Computed values

* ordered Ta<sub>0.25</sub>Nb<sub>0.75</sub>FeCoGa [P-43m]: PBEsol+DMFT largest paramagnetic-state d-shell local moment at long times 0.587 μB, maximum short-time (τ = 0) d-shell moment 1.769 μB, QP mass enhancement 1.869